Computed values

crystal; space group; functional; result
Co2TiNa3O6; C2/m; r2SCAN; maximum atom-resolved spin moment 2.874 μ_B
InCuZr; P63mc; vdW-DF3-opt2; formation energy -0.3 eV/atom